Task: estimate the PBEsol result for a Ru substitutional on Ir (Ru_Ir) (site 2 of 3) in trigonal Sc-Ir-Ni compound Sc3Ir2Ni (space group P-3m1) (on 1 of 12 sublattice sites).
Answer: substitution energy 0.7 eV

Q: What does HSE06 give for an I substitutional on Te (I_Te) (site 1 of 2) in mitrofanovite Pt3Te4 (space group R-3m) (on 1 of 16 sublattice sites) (remark: doubtful: it includes the strain energy of another functional's geometry)?
A: The substitution energy is 0.8 eV.

Q: What does r²SCAN give for an Au substitutional on Ni (Au_Ni) (site 3 of 3) in orthorhombic Co-Pd-Ni compound CoPdNi6 (space group Cmmm) (on 1 of 24 sublattice sites)?
A: The substitution energy is 0.7 eV.

Task: estimate the r²SCAN result for a Cu substitutional on Fe (Cu_Fe) in beta-FeB4O7 (on 1 of 4 sublattice sites).
Answer: substitution energy 0.8 eV

Q: What does SCAN give for a Mg substitutional on Na (Mg_Na) in tetragonal sodium gallate (space group I-42d) (on 1 of 8 sublattice sites) (remark: doubtful: it includes the strain energy of another functional's geometry)?
A: The substitution energy is 0.4 eV.

Task: estimate the LDA result for a Bi substitutional on Te (Bi_Te) in monoclinic tin ditelluride (space group C2/m) (on 1 of 16 sublattice sites) (remark: doubtful).
Answer: substitution energy 0.3 eV

Q: What does r2SCAN-L give for a Si substitutional on Ga (Si_Ga) (next to 1 As and 3 Sb) in orthorhombic ordered GaAs0.5Sb0.5 (space group Pmn21) (on 1 of 16 sublattice sites) (remark: doubtful: it includes the strain energy of another functional's geometry)?
A: The substitution energy is 1.5 eV.

Task: estimate the SevenNet-0 (machine-learned potential) result for a Pd substitutional on Ni (Pd_Ni) in L12 Ni3In (on 1 of 24 sublattice sites).
Answer: substitution energy -0.3 eV